Computed values

Compound; Space group; System; Functional; Calculated smallest direct gap [eV]
magnesium zinc oxide Mg2ZnO3; P3m1; -1.6% biaxial strain parallel to (0001); PBEsol+D3; 1.904